Simulation summary

With r²SCAN, we obtain for Ag2 Ge1 S2 Se1 (Cmc2₁) a m_e* of 0.14 m_0. Calculations on SrS₂O₆ (strontium dithionate) (R3) with rVV10 (remark: doubtful: two programs disagree under rVV10) yield a m_e* of 1.99 m_0. With r²SCAN, we obtain for the barium hafnium oxide Ba₂Hf₃O₈ (C2/m) a m_e* of 0.72 m_0. Calculations on the titanium manganese oxide TiMn₂O₆ (P-31m) with PBEsol+U (remark: not the ground state; doubtful) yield a m_e* of 0.98 m_0. With r²SCAN+D3(BJ)+SOC, we obtain for ordered MoS₁.₅Te₀.₅ (P2/m) a m_e* of 0.63 m_0. With DFT-LDA, we obtain for an ultrathin sheet of As2 O1 S2 (P1) (1-layer slab) a m_e* of 0.80 m_0. With r²SCAN, we obtain for Cd1 Pb4 S1 Se2 Te2 (Cm) (remark: doubtful) a m_e* of 0.21 m_0. With GGA-PBEsol, we obtain for Br1 Cs1 I2 K2 (Cmmm) a m_e* of 0.36 m_0.